Q: What does DFT (PBEsol) give for NaZnAs [P4/nmm, tetragonal]?
A: The calculated energy band gap is 0.4 eV.

Task: estimate the DFT (PBE) result for FePd₂Pt [Fmmm, orthorhombic].
Answer: calculated energy band gap 0.0 eV

Task: estimate the DFT (PBEsol) result for the PtSeTe (11-20) surface [P3m1, trigonal] (3.9 Å slab) (remark: doubtful: the gap is so narrow that the bands may be crossed or inverted).
Answer: calculated energy band gap 0.1 eV

Task: estimate the B3LYP result for ordered Sc₀.₆Al₀.₂In₀.₂N [Cm, monoclinic].
Answer: calculated energy band gap 2.7 eV